Calculated properties

CoNi2 in #71, copper interstitial | r2SCAN (remark: with one Ni atom pushed out of its site) | ΔV_rel(Cu_i): 20.3 Å³